At the HSE06 ΔSCF on r2SCAN+rVV10 geometries level, a Si atom (in Cl2HSi; bonded to H and 2 Cl, and to N of the surface) of reacted SiHCl3 (split into Cl2HSi (on N and Si) and Cl (on Si)) on pristine β-Si3N4(0001) (0.67 nm⁻² coverage) (remark: its lab check passed, but had no case like this; the surface is metastable, as it has a lower form; other products may be lower) shows a Si 2p3/2 core ionization energy (relative to the vacuum level of the surface with no adsorbate, calibrated using one experimental peak) of 108.49 eV and a Si 2p3/2 chemical shift referenced to the substrate's own Si 2p3/2 line of 1.68 eV.